DFT results

HSE06+D3(BJ) predicts that NbSnS2Se2 (P-3m1) has an elastic stiffness constant C33 of 55.13 GPa, an elastic stiffness constant C44 of 21.67 GPa and a Poisson's ratio (Hill) of 0.221.

r²SCAN gives Ag2GaBTe4 (I-4) an elastic stiffness constant C33 of 65.81 GPa, an elastic stiffness constant C44 of 26.47 GPa, a maximum zone-centre vibrational frequency of the computational cell of 483.9 cm-1, a Poisson's ratio (Hill) of 0.328, a longitudinal wave velocity of the polycrystalline aggregate of 3.632 km s⁻¹ and a transverse elastic wave velocity in the polycrystal of 1.836 km s⁻¹.

GGA-PBEsol gives Zr2MoB6 (P6/mmm) an elastic stiffness constant C33 of 356.4 GPa, an elastic stiffness constant C44 of 228.8 GPa, a Poisson's ratio (Hill) of 0.204, a longitudinal wave velocity of the polycrystalline aggregate of 8.952 km s⁻¹, a transverse elastic wave velocity in the polycrystal of 5.459 km s⁻¹ and a Debye temperature derived from elastic moduli of 846.0 K.

GGA-PBEsol predicts that NaCa2CsCl6 (R3) has an elastic stiffness constant C33 of 35.17 GPa, an elastic stiffness constant C44 of 12.25 GPa, a Poisson's ratio (Hill) of 0.318, a longitudinal wave velocity of the polycrystalline aggregate of 3.850 km s⁻¹, a transverse elastic wave velocity in the polycrystal of 1.990 km s⁻¹ and a Debye temperature derived from elastic moduli of 216.4 K.

HSE gives La2AgIn3 (P3m1) an elastic stiffness constant C33 of 79.90 GPa, an elastic stiffness constant C44 of 47.42 GPa, a Poisson's ratio (Hill) of 0.227, a longitudinal wave velocity of the polycrystalline aggregate of 3.872 km s⁻¹, a transverse elastic wave velocity in the polycrystal of 2.302 km s⁻¹ and a Debye temperature derived from elastic moduli of 250.4 K.

r²SCAN predicts that AlSbO4 (I-4) has an elastic stiffness constant C33 of 37.15 GPa, an elastic stiffness constant C44 of 9.00 GPa, a longitudinal wave velocity of the polycrystalline aggregate of 3.304 km s⁻¹, a transverse elastic wave velocity in the polycrystal of 1.984 km s⁻¹ and a Debye temperature derived from elastic moduli of 244.6 K.

GGA-PBEsol gives La3In2Ga (P-3m1) an elastic stiffness constant C33 of 111.7 GPa, an elastic stiffness constant C44 of 20.54 GPa, a polarization-averaged intraband plasma energy of 3.099 eV, an intraband plasma frequency ωp (E ∥ ab) of 3.038 eV, a bare c-axis plasma frequency ωp,c of 3.218 eV and a product of resistivity and electron mean free path, averaged over directions of 28.60 10⁻¹⁶ Ω m².

GGA-PBEsol gives NaYSSe (R3m) an elastic stiffness constant C33 of 63.13 GPa, an elastic stiffness constant C44 of 24.87 GPa, a Poisson's ratio (Hill) of 0.234, a longitudinal wave velocity of the polycrystalline aggregate of 4.603 km s⁻¹, a transverse elastic wave velocity in the polycrystal of 2.711 km s⁻¹ and a Debye temperature derived from elastic moduli of 312.4 K.

r²SCAN gives MgCdO2 (R-3m) an elastic stiffness constant C33 of 295.0 GPa, an elastic stiffness constant C44 of 68.25 GPa, a Poisson's ratio (Hill) of 0.286, a longitudinal wave velocity of the polycrystalline aggregate of 6.439 km s⁻¹, a transverse elastic wave velocity in the polycrystal of 3.525 km s⁻¹ and a Debye temperature derived from elastic moduli of 522.8 K.

GGA-PBEsol gives CsNaIn2Si2 (P4mm) an elastic stiffness constant C33 of 19.87 GPa, an elastic stiffness constant C44 of 5.16 GPa, a Poisson's ratio (Hill) of 0.313, a longitudinal wave velocity of the polycrystalline aggregate of 2.795 km s⁻¹, a transverse elastic wave velocity in the polycrystal of 1.459 km s⁻¹ and a Debye temperature derived from elastic moduli of 157.1 K.

GGA-PBEsol gives SnSi11 (P3m1) an elastic stiffness constant C33 of 195.0 GPa, an elastic stiffness constant C44 of 42.54 GPa, a Poisson's ratio (Hill) of 0.258, a HV (empirical estimate) of 7.538 GPa, a longitudinal wave velocity of the polycrystalline aggregate of 7.375 km s⁻¹ and a transverse elastic wave velocity in the polycrystal of 4.211 km s⁻¹.

GGA-PBEsol gives CaPdAuP2 (I-4m2) an elastic stiffness constant C33 of 166.1 GPa, an elastic stiffness constant C44 of 49.05 GPa, a polarization-averaged intraband plasma energy of 4.415 eV, an intraband plasma frequency ωp (E ∥ ab) of 4.141 eV, a bare c-axis plasma frequency ωp,c of 4.919 eV and a product of resistivity and electron mean free path, averaged over directions of 18.98 10⁻¹⁶ Ω m².